Calculated properties

## IrIn8Bi2 (P-1, #2)
r2SCAN meta-GGA results
Bi 6s electron count per atom (filled states): 1.8
centre of gravity of the occupied Bi 6s states with respect to the Fermi energy: -10.71 eV
Bi 6p electron count per atom (filled states): 3.1
centre of gravity of the occupied Bi 6p states with respect to the Fermi energy: -2.56 eV